First-principles data

clean TiN(100) surface, surface N atom (bonded to 5 Ti, and to Si of the adsorbate; 0.4 Å above the adsorbate-free surface's top heavy atom) beside intact adsorbed SiBr4, 0.86 nm⁻² coverage; RPBE ΔSCF on r²SCAN+rVV10 geometries (remark: its lab check passed, but had no case like this; partly dissociated, with a bond stretched by over 18%; at best metastable, as a reacted form is lower); binding energy of the N 1s photoemission line (zero at the Fermi level, calibrated using one measured line) 397.34 eV; ΔBE(N 1s) vs. the substrate peak 0.12 eV
clean AlN(10-10) surface, N atom (bonded to 2 C and Hf, and to Al of the surface; one of 3 alike) of intact adsorbed Hf(NMe2)4, 0.59 nm⁻² coverage; HSE06 ΔSCF on r²SCAN+rVV10 geometries (remark: its lab check passed, but had no case like this; partly dissociated, with a bond stretched by over 18%); N 1s core ionization energy (relative to the vacuum level of the surface with no adsorbate, calibrated using one experimental peak) 403.59 eV; ΔBE(N 1s) vs. the substrate peak 2.47 eV
bare r-TiO2(110) (rutile phase), N atom (in C2H6N; bonded to 2 C, and to Ti of the surface) of reacted Hf(NMe2)4 (split into C6H18HfN3 (on O and Ti) and C2H6N (on Ti)), 0.87 nm⁻² coverage; HSE06 ΔSCF on r²SCAN+rVV10 geometries (remark: its lab check passed, but had no case like this; other products may be lower); N 1s core ionization energy (relative to the vacuum level of the surface with no adsorbate, calibrated using one experimental peak) 403.78 eV
clean β-Si3N4(0001) surface, surface N atom (bonded to 2 Si, and to Si of the adsorbate; 0.2 Å below the adsorbate-free surface's top heavy atom; one of 2 alike) beside reacted trisilylamine (split into H6NSi3 (on N and Si) and 3 × H (on Si)), 0.67 nm⁻² coverage; HSE06 ΔSCF on r²SCAN+rVV10 geometries (remark: its lab check passed, but had no case like this; the surface is metastable, as it has a lower form; other products may be lower); N 1s core ionization energy (relative to the vacuum level of the surface with no adsorbate, calibrated using one experimental peak) 403.96 eV; ΔBE(N 1s) vs. the substrate peak 1.30 eV
TaN(001)/a-HfO2/TaN(001) stack with 4.8 extra O atoms per nm², N atom (bonded to 5 Ta at 2.10 to 2.23 Å; 3.1 Å from the defect's centre; in the electrode's outer plane) at Si on Hf's site (3.0 Å into the amorphous HfO2 from the electrode's outer plane) in a stack; LAK ΔSCF on r²SCAN geometries (remark: atoms' shifts narrowly missed their lab check; one small model of the interface; the stack has a lower, rebuilt form; includes a wider rearrangement of the stack); N 1s CEBE (zero at E_F, scale calibrated to one measured line) 397.65 eV; ΔBE of N 1s (reference: mean line inside the electrode, defect absent) -0.32 eV
adsorbate-free Pt (111) facet, N atom (in N2; bonded to N, and to Pt of the surface) of reacted N2O (split into N2 (on Pt) and O (on Pt)), 0.94 nm⁻² coverage; RPBE ΔSCF on r²SCAN+rVV10 geometries (remark: other products may be lower); binding energy of the N 1s photoemission line (zero at the Fermi level, calibrated using one measured line) 400.56 eV
dimerized (100) face of Si0.5Ge0.5, each dimer carrying OH on its silicon atom and H on its germanium atom, with the OH groups zigzagging from side to side along the row, N atom (in C8H26N4Sn; bonded to H, 2 C and Sn; donating an H bond to O; N-C 1.46 Å, N-Sn 2.30 Å) of reacted Sn(NMe2)4 (turned into C8H26N4Sn (with H2 from the slab, on Ge)), 0.82 nm⁻² coverage; PBEsol ΔSCF on r²SCAN+rVV10 geometries (remark: its lab check passed, but had no case like this; one random arrangement of the alloy; other products may be lower); N 1s core ionization energy (relative to the vacuum level of the surface with no adsorbate, calibrated using one experimental peak) 403.89 eV
hydroxylated α-cristobalite SiO2(101) (single silanols, 4.9 OH/nm²), N atom (in C2H7Cl2HfN2; bonded to H, N and Hf) of the adsorbed product of the step O-HfCl3* + Me2NNH2 → O-HfCl2(NHNMe2)* + HCl (earlier: HfCl4 binds at O-H and loses Cl as HCl), 0.61 nm⁻² coverage; r²SCAN ΔSCF on r²SCAN+rVV10 geometries (remark: its lab check passed, but had no case like this; the product may have lower forms); N 1s core ionization energy (relative to the vacuum level of the surface with no adsorbate, calibrated using one experimental peak) 404.06 eV
amorphous InGaZnO4 surface with OH at an areal density of 6.9 nm⁻², N atom (in C5H14NOSn; bonded to 2 C and Sn, and to Ga of the surface) of the adsorbed product of the step O-Sn(iPr)(NMe2)2* + H2O → O-Sn(iPr)(NMe2)(OH)* + HNMe2 (earlier: Sn(iPr)(NMe2)3 binds at O-H and loses NMe2 as HNMe2), 0.86 nm⁻² coverage; r²SCAN ΔSCF on r²SCAN+rVV10 geometries (remark: its lab check passed, but had no case like this; one small patch, and a learned potential made the glass; the surface is metastable, as it has a lower form; the product may have lower forms); N 1s core ionization energy (relative to the vacuum level of the surface with no adsorbate, calibrated using one experimental peak) 403.73 eV
clean InAs(110) surface, N atom (in C2H6N; bonded to 2 C, and to In of the surface) of the adsorbed product of the step SiMe3(NMe2) → SiMe3* + NMe2*, 0.64 nm⁻² coverage; r²SCAN ΔSCF on r²SCAN+rVV10 geometries (remark: its lab check passed, but had no case like this; the product may have lower forms); N 1s core ionization energy (relative to the vacuum level of the surface with no adsorbate, calibrated using one experimental peak) 401.55 eV
bare GaN(10-10), N atom (in NH2; bonded to 2 H, and to 2 Ga of the surface) of the adsorbed product of the step NH3 → NH2* + H* (NH3 dissociates at a bond to H), coverage 1.01 per nm²; PBEsol ΔSCF on r²SCAN+rVV10 geometries (remark: its lab check passed, but had no case like this; the product may have lower forms); N 1s core ionization energy (relative to the vacuum level of the surface with no adsorbate, calibrated using one experimental peak) 403.70 eV; ΔBE(N 1s) vs. the substrate peak 1.62 eV
hydroxylated monoclinic (-111) HfO2 with surface densities of 2.3 × 10¹⁴ cm⁻² terminal OH, 2.3 × 10¹⁴ cm⁻² bridging OH and 2.3 × 10¹⁴ cm⁻² H2O, N atom (bonded to 2 C and Hf; N-C 1.45 Å, N-Hf 2.07 Å; one of 2 alike) of intact adsorbed Hf(NMe2)4, 0.76 nm⁻² coverage; HSE06 ΔSCF on r²SCAN+rVV10 geometries (remark: its lab check passed, but had no case like this; at best metastable, as a reacted form is lower; a bond of the surface opens); N 1s core ionization energy (relative to the vacuum level of the surface with no adsorbate, calibrated using one experimental peak) 402.21 eV
hydroxylated monoclinic ZrO2(-111) surface (4.5 bridging OH/nm²), N atom (in C4H11N2Zr; bonded to 2 C and Zr) of the adsorbed product of the step O-Zr(NMe2)3* → O-Zr(NMe2)(NMeCH2)* + HNMe2 (earlier: Zr(NMe2)4 binds at O-H and loses NMe2 as HNMe2), 0.75 nm⁻² coverage; PBEsol ΔSCF on r²SCAN+rVV10 geometries (remark: its lab check passed, but had no case like this; the product may have lower forms); N 1s core ionization energy (relative to the vacuum level of the surface with no adsorbate, calibrated using one experimental peak) 402.09 eV
clean cubic TaN(100) in a distorted geometry, N atom (bonded to 2 C and Sn, and to Ta of the surface; one of 2 alike) of intact adsorbed Sn(NMe2)4, 0.65 nm⁻² coverage; r²SCAN ΔSCF on r²SCAN+rVV10 geometries (remark: its lab check passed, but had no case like this; the thin slab distorts; the surface is metastable, as it has a lower form; the slab is probably too thin, so it may be 0.4 eV off; at best metastable, as a reacted form is lower); binding energy of the N 1s photoemission line (zero at the Fermi level, calibrated using one measured line) 399.54 eV; ΔBE(N 1s) vs. the substrate peak 1.12 eV; initial-state part of BE(N 1s) − BE(substrate N 1s) 0.17 eV; relaxation contribution to the N 1s chemical shift with respect to the substrate peak 0.95 eV
hydroxylated (0001) surface of α-Al2O3 with a bridging OH density of 15.3 nm⁻², N atom (in a molecule with no bond to the surface; bonded to 3 C; one of 2 alike) of intact adsorbed 1,3-dimethylimidazol-2-ylidene, 0.73 nm⁻² coverage; HSE06 ΔSCF on r²SCAN+rVV10 geometries; N 1s core ionization energy (relative to the vacuum level of the surface with no adsorbate, calibrated using one experimental peak) 405.56 eV
amorphous Ta2O5 with 4.7 OH per nm², N atom (in C9H24N3Zr; bonded to 2 C and Zr; N-C 1.45 to 1.46 Å, N-Zr 2.07 Å) of the adsorbed product of the step O-H* + Zr(NEtMe)4 → O-Zr(NEtMe)3* + HNEtMe, coverage 0.79 per nm²; HSE06 ΔSCF on r²SCAN+rVV10 geometries (remark: its lab check passed, but had no case like this; one small patch, and a learned potential made the glass; the surface is metastable, as it has a lower form; the product may have lower forms); N 1s core ionization energy (relative to the vacuum level of the surface with no adsorbate, calibrated using one experimental peak) 402.02 eV